Calculated properties

| Compound | Symmetry | Case | Functional | Remark | Result |
|---|---|---|---|---|---|
| Ag7 Ba1 F12 | Im3̄, cubic | - | hybrid DFT (HSE06) | - | theoretical bandgap energy 0.4 eV |
| Ti6Co5Pt | Immm | - | r²SCAN + spin-orbit coupling | - | MAE/V 0.11 MJ/m³; magnetocrystalline anisotropy (MCA) 0.023 meV per magnetic atom |
| PdCu4Au | P21/m | 197Au Mössbauer spectrum | DFT (r2SCAN) | - | electric quadrupole splitting at the gold nucleus -0.18 mm/s; Vzz at the Au nucleus -1.72 ×10²¹ V/m²; Au quadrupolar asymmetry parameter ηQ 0.14 |
| Mg3 Mn1 O4 | I4/mmm, tetragonal | - | DFT (r2SCAN) | - | Néel temperature 106 K; energy width of the spin-wave spectrum 26 meV |
| Au1 Ti1 Zn1 | P6̄m2, hexagonal | - | DFT (r2SCAN) | - | absolute value of the nuclear quadrupole coupling constant of gold 274 MHz; position of the highest-frequency peak in the gold NQR spectrum 137 MHz |
| C3 O9 Y2 | I2₁3, cubic | interstitial O (Oᵢ) | hybrid DFT (HSE06) | - | charge-state transition level (-/2-) referenced to the VBM 4.08 eV; charge-state transition level (-/2-) under the CBM 3.65 eV |
| Pd1 Pt1 V1 | Cmcm, orthorhombic | - | DFT (r2SCAN) | - | Vzz at the Pt nucleus -8.69 ×10²¹ V/m²; Pt quadrupolar asymmetry parameter ηQ 0.25 |
| Mg1 Y1 Zn1 | P6̄2m, hexagonal | neutral Y monovacancy (V(Y)), Y-rich | DFT (r2SCAN) | ends as Zn on Y's site beside a vacancy of Zn | defect formation enthalpy ΔHf 2.6 eV |